Simulation summary

At the HSE06 on r2SCAN geometries level, the nearest metal to an H on metal at an O vacancy holding one H (charge +1) in amorphous indium-zinc oxide (5:1 In:Zn) (remark: such values missed their lab check; a learned potential made the glass; some sites include a lasting rearrangement of the glass) shows a size of the quadrupole coupling C_Q of ⁶⁷Zn (mean over 7 sites where that is Zn) of 16.7 MHz, a size of the quadrupole coupling C_Q of ⁶⁷Zn (lowest of 7 sites where that is Zn) of 12.9 MHz, a size of the quadrupole coupling C_Q of ⁶⁷Zn (highest of 7 sites where that is Zn) of 21.0 MHz and a scatter (1σ) of the size of the quadrupole coupling C_Q of ⁶⁷Zn (over 7 sites where that is Zn) of 3.7 MHz. At the DFT-r2SCAN level, the metal atom (of those within 4 Å) whose 1s level changes most at an O vacancy (charge +2) in InGaZnO4 in a low-density amorphous state at 5.53 g/cm³ (remark: such values missed their lab check; a learned potential made the glass; some sites include a lasting rearrangement of the glass) shows a size of the quadrupole coupling C_Q of ⁶⁷Zn (mean over 9 sites where that is Zn) of 41.4 MHz, a size of the quadrupole coupling C_Q of ⁶⁷Zn (lowest of 9 sites where that is Zn) of 23.4 MHz, a size of the quadrupole coupling C_Q of ⁶⁷Zn (highest of 9 sites where that is Zn) of 53.8 MHz, a scatter (1σ) of the size of the quadrupole coupling C_Q of ⁶⁷Zn (over 9 sites where that is Zn) of 11.3 MHz, a size of the quadrupole coupling C_Q of ⁶⁷Zn (mean over the 6 sites where it's bonded to 3 O) of 48.4 MHz and a size of the quadrupole coupling C_Q of ⁶⁷Zn (mean over the 3 sites where it's bonded to 4 O) of 27.2 MHz. At the DFT-r2SCAN level, the nearest metal to an H on metal at an O vacancy holding one H (charge -1; with two electrons trapped on metals) in a-InGaZnO (In:Ga:Zn = 4:1:1) (remark: such values missed their lab check; a learned potential made the glass; most sites may ionize in a larger cell; some sites include a lasting rearrangement of the glass; most sites are probably less stable than at charge +1) shows a size of the quadrupole coupling C_Q of ⁶⁷Zn (mean over 6 sites where that is Zn) of 23.2 MHz, a size of the quadrupole coupling C_Q of ⁶⁷Zn (lowest of 6 sites where that is Zn) of 18.3 MHz, a size of the quadrupole coupling C_Q of ⁶⁷Zn (highest of 6 sites where that is Zn) of 32.3 MHz and a scatter (1σ) of the size of the quadrupole coupling C_Q of ⁶⁷Zn (over 6 sites where that is Zn) of 5.3 MHz. According to LAK on r2SCAN geometries, the nearest metal to an H on metal at an O vacancy holding one H (charge +1) in a-InGaZnO (In:Ga:Zn = 1:1:4) (remark: such values missed their lab check; a learned potential made the glass; some sites include a lasting rearrangement of the glass) has a size of the quadrupole coupling C_Q of ⁶⁷Zn (mean over 9 sites where that is Zn) of 20.2 MHz, a size of the quadrupole coupling C_Q of ⁶⁷Zn (lowest of 9 sites where that is Zn) of 5.9 MHz, a size of the quadrupole coupling C_Q of ⁶⁷Zn (highest of 9 sites where that is Zn) of 35.9 MHz, a scatter (1σ) of the size of the quadrupole coupling C_Q of ⁶⁷Zn (over 9 sites where that is Zn) of 9.0 MHz, a size of the quadrupole coupling C_Q of ⁷¹Ga (mean over 8 sites where that is Ga) of 15.7 MHz and a size of the quadrupole coupling C_Q of ⁷¹Ga (lowest of 8 sites where that is Ga) of 5.6 MHz.